First-principles data

bare Ru(0001) vs. a-SiO2 (4.1 OH/nm²), initial uptake of tricarbonyl(1,3-cyclohexadiene)ruthenium with no inhibitor, at 10 Pa precursor / transition-state theory on optB88-vdW//r²SCAN+rVV10 (no better than guessing on published processes) (remark: r2SCAN+rVV10 missed its lab check on sticking probabilities; first steps on ideal surfaces, not a film's selectivity; one patch of a glass that a learned potential made; the limits are for a further step that takes 1 s or no time; the slab has a lower form; this approach missed its lab check on selectivity; uptake on Ru(0001) may be too high; uptake on SiO2 may be too low) / lower limit of log10 of the uptake rate on Ru(0001) over that on SiO2 (150 °C): 1.5 / lower limit of log10 of the uptake rate on Ru(0001) over that on SiO2 (250 °C): 2.3 / lower limit of log10 of the uptake rate on Ru(0001) over that on SiO2 (350 °C): 2.8 / upper limit of log10 of the uptake rate on Ru(0001) over that on SiO2 (150 °C): 10.0 / upper limit of log10 of the uptake rate on Ru(0001) over that on SiO2 (250 °C): 10.7 / upper limit of log10 of the uptake rate on Ru(0001) over that on SiO2 (350 °C): 9.7